CoNi$_2$Al (#160) by PBE → Fermi velocity averaged over the Fermi surface 2.140 10⁵ m/s, spin polarisation near the Fermi level -49.93 %, highest spin magnetic moment among all atomic sites 1.321 Bohr magnetons
lanthanum antimonide (#225), on the lattice of YSb by PBE → electronic density of states near the Fermi level (within about 0.2 eV) 0.175 states/eV per atom, Fermi velocity averaged over the Fermi surface 5.018 10⁵ m/s
ordered Sr$_{0.5}$Ca$_{0.5}$FeO$_3$ (#123) by TPSS (remark: doubtful: it includes the strain energy of another functional's geometry) → formation energy per atom -2.03 eV/atom
NaNbN2 (R-3m), +2% uniaxial strain along [1-100] by optB88-vdW → theoretical E$_g$^dir 1.033 eV
In$_3$Al$_2$GaP$_3$As$_3$ (#8), -1% uniaxial strain along [001] by PBEsol → mean atomic volume 24.0 Å^3/atom
PbSi9 (I-4), +5.4% shear strain between [110] and [001] by HSE06@PBE → theoretical E$_g$ 0.62 eV
ordered Hf$_{0.75}$Zr$_{0.25}$Se$_2$, nanosheet, +1.5% biaxial strain in its plane by PBE → average nearest-neighbor distance 2.698 angstrom, vertical distance between the top and bottom atoms 3.102 angstrom, shortest bond length from Hf to its first coordination sphere 2.696 angstrom, maximum first-shell bond length around hafnium 2.700 angstrom
PbZrSe3 (P63/mmc) by PBEsol → formation energy per atom -0.74 eV/atom
CsVBr$_3$ (#194), spins alternating (0001) planes by PW91 → net magnetization 0.00 μB per atom
VMoGe$_4$ (#26) by PET-OMat-S (machine-learned potential) (remark: without LO-TO splitting) → ω$_{max}$(Γ) 316 1/cm
Al8C5 (R-3m) by PBEsol → formation energy per atom 0.18 eV/atom
BePS$_3$, nanosheet by PBEsol → electron affinity χ 3.99 eV